First-principles data

C1 Si1 Ti2 (R-3m, #166)
functional: r2SCAN
net moment: 0.0 μB per atom

Mg2 Nd1 Pt1 (Cmcm, #63)
functional: r2SCAN
remark: 4f moments left out
net moment: 0.0 μB per atom

TiNi9Ge2 (Cmmm)
functional: r2SCAN
net moment: 0.0 μB per atom

Bi1 Hf2 O8 Y1 (P2, #3)
functional: r2SCAN
net moment: 0.0 μB per atom

Al1 Re2 Ta1 (Fm-3m, #225)
functional: r2SCAN
net moment: 0.0 μB per atom

Al3 Hf8 Y1 (P4/mmm, #123)
functional: r2SCAN
net moment: 0.0 μB per atom

Al1 C1 Lu1 Tc2 (Cmcm, #63)
functional: r2SCAN
net moment: 0.0 μB per atom

m-HfO2
functional: r2SCAN
net moment: 0.0 μB per atom

Be1 Ga4 Ge1 P8 Sn1 Zn1 (P-42_1m, #113)
functional: r2SCAN
net moment: 0.0 μB per atom

Fe1 Ta2 (I4/mcm, #140)
functional: PBEsol
net moment: 0.0 μB per atom

Al1 Hf2 Re1 (Fm-3m, #225)
functional: r2SCAN
net moment: 0.0 μB per atom

Al1 Ni1 Sc1 (Cmcm, #63)
functional: r2SCAN
net moment: 0.0 μB per atom

In2 O6 Te1 (P4_2/mnm, #136)
functional: r2SCAN
net moment: 0.0 μB per atom

Br3 La13 P12 (I4/m, #87)
functional: r2SCAN+rVV10
net moment: 0.0 μB per atom

Lu2Mo4Ga3C3 i-MAX phase
functional: r2SCAN
net moment: 0.0 μB per atom

C9 Cs1 Ni3 Y4 (Pmn2_1, #31)
functional: r2SCAN
net moment: 0.0 μB per atom